Computed values

compound & system & method & remark & result \\
\hline
HfO2 in the antipolar Pbca structure, dual-substituted on the cation sublattice with 6.25% Gd and 6.25% Ta & stress-free, one quasi-random Hf28Gd2Ta2O64 cell & r²SCAN+rVV10 & - & volume per cation 33.17 Å3 \\
scandium-doped ZrO2 in the polar Pca2_1 phase, Sc on 6.25% of cation sites with compensating V_O on 1.56% of O sites & (111) film at -1% biaxial strain, one quasi-random Zr30Sc2O63 cell, uniform polarization reversal with the polar and spacer layers swapping roles & r²SCAN+rVV10 & - & volume per cation at the transition state 33.56 Å3; calculated band gap (at the transition state) 4.20 eV \\
gallium-doped Hf0.5Zr0.5O2 in the polar Pca2_1 phase, Ga on 12.5% of cation sites with compensating V_O on 3.12% of O sites & (001) film at -2% biaxial strain, one quasi-random Hf14Zr14Ga4O62 cell & r²SCAN+rVV10 & - & volume per cation 32.40 Å3; average polar anion displacement relative to the fluorite structure 0.214 Å; in-plane film stress, averaged over the two in-plane directions (tensile > 0) -8.7 GPa \\
calcium and zirconium co-doped AlN, hexagonal BN-like polymorph with planarity enforced, 16.7% and 16.7% of cation sites respectively & stress-free, one quasi-random Al32Ca8Zr8N48 cell & r²SCAN+rVV10 & - & volume per cation 23.17 Å3; ratio of lattice constants c/a 1.270 \\
polar Pca2₁ phase of HfO2 with 6.25 cat.% Ti & clamped to the polar phase's (111) plane at +3% biaxial strain, in its own lowest orientation, one quasi-random Hf30Ti2O64 cell & r²SCAN+rVV10 & - & volume per cation 34.05 Å3; in-plane film stress, averaged over the two in-plane directions (tensile > 0) 7.4 GPa \\
vacancy-compensated Ba-doped Hf0.5Zr0.5O2 (monoclinic, P21/c) with 6.25% Ba on cation sites and 3.12% vacancies on O sites & clamped to the polar phase's (001) plane at +2% biaxial strain, in its own lowest orientation, one quasi-random Hf15Zr15Ba2O62 cell & r²SCAN+rVV10 & - & volume per cation 35.26 Å3; in-plane film stress, averaged over the two in-plane directions (tensile > 0) -1.8 GPa \\
(Gd, Si)-codoped Hf0.5Zr0.5O2 in the antipolar Pbca structure (12.5% and 6.25% cation substitution, respectively, with compensating vacancies at 3.12% of O sites) & stress-free, one quasi-random Hf13Zr13Gd4Si2O62 cell & r²SCAN+rVV10 & - & volume per cation 33.78 Å3 \\
Al,Sc-codoped polar orthorhombic (Pca2_1) ZrO2 with Al on 3.12% and Sc on 3.12% of the cation sites and compensating vacancies on 1.56% of the O sites & stress-free, one quasi-random Zr30AlScO63 cell, uniform polarization reversal with the polar and spacer layers swapping roles & r²SCAN+rVV10 & - & volume per cation at the transition state 33.83 Å3; calculated band gap (at the transition state) 4.05 eV \\
ytterbium-doped tetragonal Hf0.5Zr0.5O2 (space group P42/nmc) with Yb on 18.8% of its cation sites and compensating vacancies on 4.69% of its O sites & stress-free, one quasi-random Hf13Zr13Yb6O61 cell & r²SCAN+rVV10 & nearer to cubic than to tetragonal & volume per cation 33.50 Å3 \\
cubic rocksalt (B1) AlN with magnesium and hafnium substituting 12.5% and 12.5% of the cations, respectively & stress-free, one quasi-random Al36Mg6Hf6N48 cell & r²SCAN+rVV10 & - & volume per cation 17.96 Å3 \\
polar Pca2₁ phase of Hf0.5Zr0.5O2 with 6.25 cat.% Si & (111) film at 0% biaxial strain, one quasi-random Hf15Zr15Si2O64 cell, uniform polarization reversal with oxygen crossing the cation planes, through Pbcm & r²SCAN+rVV10 & - & volume per cation at the transition state 32.97 Å3; calculated band gap (at the transition state) 4.51 eV \\
Pca2₁ Hf0.5Zr0.5O2 with 12.5% Nb on cation sites and 6.25% N on anion sites & stress-free, one quasi-random Hf14Zr14Nb4O60N4 cell & r²SCAN+rVV10 & - & volume per cation 33.25 Å3; average polar anion displacement relative to the fluorite structure 0.287 Å \\
wurtzite-type GaN with scandium substituted on 50% of the cation sites & (0001) film at -3% biaxial strain, one quasi-random Ga24Sc24N48 cell & r²SCAN+rVV10 & - & volume per cation 24.83 Å3; ratio of lattice constants c/a 1.623; u_avg (wurtzite internal parameter) 0.3805; in-plane film stress, averaged over the two in-plane directions (tensile > 0) -7.0 GPa \\
vacancy-compensated Sr-doped Hf0.5Zr0.5O2 (monoclinic, P21/c) with 3.12% Sr on cation sites and 1.56% vacancies on O sites & clamped to the polar phase's (111) plane at +3% biaxial strain, in its own lowest orientation, one quasi-random Zr16Hf15SrO63 cell & r²SCAN+rVV10 & - & volume per cation 34.26 Å3; in-plane film stress, averaged over the two in-plane directions (tensile > 0) 0.7 GPa \\
Hf0.5Zr0.5O2:La,F (Pbcn, La cation fraction 12.5%, F anion fraction 6.25%) & stress-free, one quasi-random Hf14Zr14La4O60F4 cell & r²SCAN+rVV10 & - & volume per cation 36.77 Å3 \\
planar-constrained hexagonal h-Al0.75Sc0.25N with 12.5% of the cations replaced by B & stress-free, one quasi-random Al30Sc12B6N48 cell & r²SCAN+rVV10 & - & volume per cation 20.81 Å3; ratio of lattice constants c/a 1.339 \\
gadolinium-doped ZrO2 in the polar Pca2_1 phase, Gd on 6.25% of cation sites with compensating V_O on 1.56% of O sites & (001) film at -2% biaxial strain, one quasi-random Zr30Gd2O63 cell, uniform polarization reversal with oxygen crossing the cation planes, through Pbcm & r²SCAN+rVV10 & 4f levels left out & volume per cation at the transition state 33.08 Å3; calculated band gap (at the transition state) 3.63 eV \\
zinc-doped ZrO2 in the polar Pca2_1 phase, Zn on 6.25% of cation sites with compensating V_O on 3.12% of O sites & stress-free, one quasi-random Zr30Zn2O62 cell, uniform polarization reversal through the tetragonal structure & r²SCAN+rVV10 & - & volume per cation at the transition state 33.70 Å3; calculated band gap (at the transition state) 4.03 eV \\
Mg-Ta co-doped wurtzite AlN with 25% Mg and 12.5% Ta on the cation sites & (0001) film at -2% biaxial strain, one quasi-random Al30Mg12Ta6N48 cell, lowest unconstrained path found for polarization reversal in 48 formula units & r²SCAN+rVV10 & - & volume per cation at the transition state 22.63 Å3; c/a (TS) 1.667; calculated band gap (at the transition state) 2.03 eV \\
planar-constrained hexagonal h-GaN with 8.33% of the cations replaced by La & clamped to the wurtzite phase's (0001) plane at +1% biaxial strain, one quasi-random Ga44La4N48 cell & r²SCAN+rVV10 & - & volume per cation 24.04 Å3; ratio of lattice constants c/a 1.572; in-plane film stress, averaged over the two in-plane directions (tensile > 0) -9.4 GPa \\
barium-doped HfO2 in the polar Pca2_1 phase, Ba on 3.12% of cation sites with compensating V_O on 1.56% of O sites & clamped to the polar phase's (111) plane at +3% biaxial strain, in its own lowest orientation, one quasi-random Hf31BaO63 cell & r²SCAN+rVV10 & - & volume per cation 34.60 Å3; in-plane film stress, averaged over the two in-plane directions (tensile > 0) 8.5 GPa \\
wurtzite AlN with Lu on 33.3% of the cation sites & (0001) film at +1% biaxial strain, one quasi-random Al32Lu16N48 cell & r²SCAN+rVV10 & - & volume per cation 24.47 Å3; ratio of lattice constants c/a 1.511; u_avg (wurtzite internal parameter) 0.3976; in-plane film stress, averaged over the two in-plane directions (tensile > 0) 2.7 GPa \\
polar Pca2₁ phase of Hf0.5Zr0.5O2 with 3.12 cat.% Te & stress-free, one quasi-random Zr16Hf15TeO64 cell & r²SCAN+rVV10 & - & volume per cation 33.67 Å3; average polar anion displacement relative to the fluorite structure 0.284 Å \\
wurtzite GaN with Sc on 16.7% of the cation sites & (0001) film at -3% biaxial strain, one quasi-random Ga40Sc8N48 cell & r²SCAN+rVV10 & - & volume per cation 22.64 Å3; ratio of lattice constants c/a 1.692; u_avg (wurtzite internal parameter) 0.3704; in-plane film stress, averaged over the two in-plane directions (tensile > 0) -12.3 GPa \\
Sc- and Ta-codoped o-Hf0.5Zr0.5O2 (Pca2₁), Sc at 3.12% and Ta at 3.12% of the cation sublattice & stress-free, one quasi-random Hf15Zr15ScTaO64 cell & r²SCAN+rVV10 & - & volume per cation 33.38 Å3; average polar anion displacement relative to the fluorite structure 0.287 Å \\
planar-constrained hexagonal h-ZnO with 8.33% of the cations replaced by Ca & stress-free, one quasi-random Zn44Ca4O48 cell & r²SCAN+rVV10 & - & volume per cation 23.12 Å3; ratio of lattice constants c/a 1.295 \\
zinc blende AlN with Zn on 18.8% of the cation sites and compensating vacancies on 6.25% of the N sites & stress-free, one quasi-random Al39Zn9N45 cell & r²SCAN+rVV10 & - & volume per cation 21.72 Å3 \\
Pca2₁ HfO2 with 6.25% Al on cation sites and 3.12% F on anion sites & stress-free, one quasi-random Hf30Al2O62F2 cell & r²SCAN+rVV10 & - & volume per cation 32.96 Å3; average polar anion displacement relative to the fluorite structure 0.256 Å \\
P42/nmc tetragonal HfO2 containing 6.25% gadolinium and 6.25% niobium on the metal sites & stress-free, one quasi-random Hf28Gd2Nb2O64 cell & r²SCAN+rVV10 & the tetragonal cell is distorted, and is tetragonal only on average & volume per cation 33.47 Å3 \\
Zn0.67Mg0.33O (wurtzite), Ce content 2.08% of cation sites, compensating cation vacancies 2.08% of cation sites & stress-free, one quasi-random Zn30Mg16CeO48 cell & r²SCAN+rVV10 & - & volume per cation 23.49 Å3; ratio of lattice constants c/a 1.602; u_avg (wurtzite internal parameter) 0.3797 \\
Y,Sc-codoped polar orthorhombic (Pca2_1) HfO2 with Y on 6.25% and Sc on 6.25% of the cation sites and compensating vacancies on 3.12% of the O sites & stress-free, one quasi-random Hf28Y2Sc2O62 cell & r²SCAN+rVV10 & - & volume per cation 33.48 Å3; average polar anion displacement relative to the fluorite structure 0.252 Å \\
Ca-Zr co-doped wurtzite Al0.75Sc0.25N with 2.08% Ca and 2.08% Zr on the cation sites & stress-free, one quasi-random Al34Sc12ZrCaN48 cell, uniform polarization reversal through the layered hexagonal structure & r²SCAN+rVV10 & - & volume per cation at the transition state 21.83 Å3; c/a (TS) 1.287; calculated band gap (at the transition state) 2.29 eV \\